Compound & Symmetry & Theory & Result \\
\hline
calcium nickel titanium oxide (Ca$_2$NiTiO$_6$) & R$\bar{3}$ & r2SCAN+U & conduction-band density-of-states effective mass 3.6 mₑ; effective density of states for electrons at T = 300 K 1.7e+20 cm^-3; energy separation to the next conduction band 0.00 eV; effective mass of a hole (m*$_h$) 2.7 mₑ; density of states effective mass of holes 8.6 mₑ; effective DOS N$_v$ (T = 300 K) 6.3e+20 cm^-3 \\
calcium lead copper fluoride (CaPbCu$_2$F$_8$) & I$\bar{4}$ & r2SCAN+U & n(Pb 6s) per atom summed over filled states 1.9; centroid of the occupied Pb 6s PDOS (E$_{VBM}$ = 0) -4.07 eV; n(Pb 6p) per atom summed over filled states 0.6; centroid of the occupied Pb 6p PDOS (E$_{VBM}$ = 0) -3.57 eV; n(Cu 3d) per atom summed over filled states 9.1; centroid of the occupied Cu 3d PDOS (E$_{VBM}$ = 0) -3.16 eV \\
Sr6In5 & Immm & r2SCAN & net magnetization 0.08 μB/atom \\
CrPt$_9$Zn$_2$ intermetallic & P4/mmm & r2SCAN & B$_0$ 235 GPa \\